When a neutral interstitial B atom in ordered Hf₀.₂₅Zr₀.₅Ti₀.₂₅N in R3m (vs. pure elements, 32 atoms/cell) is calculated with PBEsol, the ΔE_f is 4.25 eV.